| Formula | Symmetry | System | Functional | Remark | Result |
|---|---|---|---|---|---|
| Al<sub>2</sub>(HPO<sub>3</sub>)<sub>3</sub> | P6<sub>3</sub>/m | - | r2SCAN meta-GGA | - | mean longitudinal polar phonon 89 meV |
| rhombohedral YOF | - | - | r2SCAN meta-GGA | - | static dielectric constant 12.3 |
| kesterite AgCuZnSnSe<sub>4</sub> | - | - | r²SCAN+rVV10 | - | vibrational free energy (50 K) 24 meV/atom; vibrational free energy (100 K) 18 meV/atom; vibrational free energy (200 K) -8 meV/atom; vibrational free energy (298 K) -44 meV/atom; vibrational free energy (600 K) -200 meV/atom; vibrational free energy (1000 K) -467 meV/atom |
| As2Se5 | Fdd2 | - | r²SCAN and r²SCAN+rVV10 | - | static dielectric constant 7.3 |
| Mg<sub>2</sub>TeS | I-42d | - | r2SCAN meta-GGA | - | rms displacement along one axis (Mg, 0 K) 6.1 pm; rms displacement along one axis (Mg, 300 K) 12.3 pm; rms displacement along one axis (S, 0 K) 5.5 pm; rms displacement along one axis (S, 300 K) 11.0 pm; rms displacement along one axis (Te, 0 K) 4.3 pm; rms displacement along one axis (Te, 300 K) 11.7 pm |
| ZnCr<sub>2</sub>SnO<sub>6</sub> | R3 | - | r²SCAN+U and HSE06 | - | highest polar longitudinal frequency 714 cm-1 |
| BaPdCr2O8 | P-3 | - | r²SCAN and HSE06 | - | highest polar longitudinal frequency 972 cm-1 |
| Ca<sub>4</sub>MgNi<sub>3</sub>Si<sub>8</sub>O<sub>24</sub> | C2 | - | r²SCAN+U and HSE06 | - | strongest infrared line 870 cm-1; strongest infrared line's intensity 4272 km/mol; total infrared intensity 27997 km/mol; highest polar longitudinal frequency 1131 cm-1 |
| YCoB5O10 | P21/c | - | HSE06 hybrid DFT | - | electronic permittivity 3.13; refractive index 1.77; birefringence 0.043; reflectance below the gap 0.077; electronic polarisability 15.0 Å³ per formula unit |
| ErCl<sub>3</sub> | C2/m | calculated at 300 K | r²SCAN+rVV10 | - | lattice thermal conductivity within one 100 nm grain (a) 1.2 W/(m K); lattice thermal conductivity within one 100 nm grain (b) 1.2 W/(m K); lattice thermal conductivity within one 100 nm grain (c) 0.54 W/(m K) |
| CrS<sub>2</sub> | R3m | calculated at 300 K | r²SCAN+rVV10 | - | median free path (heat carriers) 88 nm; median speed (heat carriers) 3.7 km/s; median lifetime (heat carriers) 18 ps |
| Ca<sub>2</sub>MoO<sub>5</sub> | C2 | n-type conduction | r²SCAN with spin–orbit coupling | The electrons are so heavy that they may hop rather than move in bands, which the calculation assumes | Seebeck coefficient at 600 K (doping 1e+18 per cm³) -844 μV/K; Seebeck coefficient at 600 K (doping 1e+19 per cm³) -646 μV/K; Seebeck coefficient at 600 K (doping 1e+20 per cm³) -448 μV/K; Seebeck coefficient at 600 K (doping 1e+21 per cm³) -251 μV/K |
| WRu<sub>3</sub> | P6<sub>3</sub>/mmc | - | PBEsol with spin–orbit coupling | - | electron phonon coupling lambda 0.71; three lowest branches share of lambda 18 %; superconducting temperature 5.8 K; superconducting temperature anisotropic 6.2 K; superconducting temperature by McMillan's formula 6.2 K; superconducting temperature by Allen and Dynes formula 6.3 K |
| BaSr<sub>4</sub>Te<sub>5</sub> | I4/mmm | n-type conduction | r²SCAN with spin–orbit coupling | - | Seebeck coefficient at 300 K (doping 1e+18 per cm³) -442 μV/K; Seebeck coefficient at 300 K (doping 1e+19 per cm³) -251 μV/K; Seebeck coefficient at 300 K (doping 1e+20 per cm³) -102 μV/K; Seebeck coefficient at 300 K (doping 1e+21 per cm³) -23 μV/K |
| Zn4Te3Se | P-43m | - | r2SCAN meta-GGA | - | Frohlich binding (hole) 15 meV; Frohlich binding (electron) 7 meV |
| ErNiIn | P-62m | - | r2SCAN meta-GGA | - | plasma energy 3.8 eV; root mean square Fermi speed 0.37 ×10⁶ m/s; coupling weighted logarithmic mean phonon energy 11 meV; coupling weighted root mean square phonon energy 13 meV; lambda times mean square phonon energy 95 meV²; phonon energy below which half of lambda lies 11 meV |